{"formula": "TiN(111), with a full layer of NH in the places of the next N", "case": "F atom (in F4S, which has no bond to the surface; bonded to S; one of 2 alike) of reacted SF6 (split into F4S (with no bond to the surface) and 2 × F (on Ti)), coverage 1.08 per nm²", "xc": "r²SCAN on r²SCAN+rVV10 geometries", "remark": "an idealized termination; other products may be lower; a charge-transfer final state, so the main line may lie higher", "Bader charge of F (with the core hole, counting its charge) [e]": 0.00, "adsorbate's gain of Bader electrons with the core hole (which overstates the charge transfer)": 0.83}
{"formula": "hydroxylated bixbyite In2O3(111), with 3.4 bridging OH per nm²", "case": "F atom (in F5Mo; bonded to Mo, and to In of the surface) of reacted MoF6 (split into F5MoO (with O from the slab, on In) and F (on In)), coverage 0.56 per nm²", "xc": "r²SCAN on r²SCAN+rVV10 geometries", "remark": "other products may be lower", "Bader charge of F (ground state) [e]": -0.75, "Bader charge of F (with the core hole, counting its charge) [e]": -0.02, "adsorbate's gain of Bader electrons with the core hole (which overstates the charge transfer)": 0.30}